DFT results

Mg2Zn4SeTe5 [#156] / hybrid DFT (HSE06) / calculated smallest direct gap 1.677 eV / direction-averaged hole mass mh (harmonic mean) 0.335 m_0
AgIn3As2Te2 [#115], strained +2.25% in shear between [001] and [100] / DFT (r2SCAN) / mean nearest-neighbour distance 2.700 Å / shortest Te–X distance (X in the first shell) 2.766 Å / largest Te–ligand distance in the first coordination shell 2.820 Å
TiTaS2Se2 [#12] / r2SCAN+D3(BJ) / ρ 6.036 g/cc / mean nearest-neighbour distance 2.480 Å / unit-cell edge length a 13.39 Å / b-axis length 3.443 Å / c lattice constant 5.971 Å / conventional-cell β 115.7 deg
NbVI6 [#162], uniaxially strained by -0.75% along [11-20] / PBEsol+DMFT / largest long-lived d-shell local moment in the paramagnetic state 2.855 μ_B / largest instantaneous d-shell magnetic moment 3.051 μ_B
CdSnP2 [P-4m2] / hybrid DFT (HSE06) / strong-absorption onset (α = 10 μm⁻¹) 1.860 eV / reflectance at 589 nm 30.86 % / real part of the complex refractive index at 589 nm 3.341 / optical constant k at λ = 589 nm 0.696 / real part of the complex refractive index at 193 nm 1.795 / optical constant k at λ = 193 nm 2.601; vs expt.: CdSnP2 (chalcopyrite, I-42d): refractive index = 3.1 (at 1600 nm)
CaIrFeP2 [#119] / r2SCAN+SOC / mean density of states in a window of roughly ±0.2 eV centred on EF 0.328 states/eV per atom
Ta7W [#166] / hybrid DFT (HSE06) (remark: doubtful: it includes the strain energy of another functional's geometry) / ΔHf -0.03 eV per atom
Mg4In2AsPN8 [#6] / PET-OMat-S (machine-learned potential) / bulk modulus 133 GPa
Ta2SnS4Te2 [#156] / DFT (LDA) / mean density of states in a window of roughly ±0.2 eV centred on EF 0.675 states/eV per atom
CrCo4Ga3 [#123], 16 GPa / DFT (LDA) / net magnetization 0.39 Bohr magnetons per atom; vs expt.: CoCr0.25Ga0.75 (alloy) at ambient pressure: saturation moment per atom = 0.35 μB (0 K, quenched, bulk magnetic measurements)
WRh7 [#225] / DFT-PBEsol / Poisson's ratio νH in the Hill approximation 0.258 / longitudinal sound velocity vl (polycrystalline) 6.304 km/s / polycrystalline shear wave velocity 3.600 km/s / θD from the mean sound velocity 497.6 K
CuSi [#194] / DFT (LDA) / ΔHf 0.41 eV per atom
V3Mo2 [#166] / PET-OMat-S (machine-learned potential) / polycrystalline shear modulus in the Voigt-Reuss-Hill approximation 46.55 GPa / Young's modulus (Voigt–Reuss–Hill average) 129.9 GPa / elastic constant C11 265.7 GPa / elastic constant C12 170.4 GPa / elastic constant C13 185.3 GPa / elastic constant C33 244.9 GPa
Cd2SnSe3S [#9] / DFT (r2SCAN) / ΔHf -0.54 eV per atom
Zr8OsRu [#2], uniaxially strained by -0.8% along [001] / DFT-PBEsol / calculated Eg 0.00 eV
MgTaCoAu [#99], lattice parameters set to MgTaPtAu values / r2SCAN+rVV10 / mean density of states in a window of roughly ±0.2 eV centred on EF 0.746 states/eV per atom / average electron speed at the Fermi level 3.226 10⁵ m/s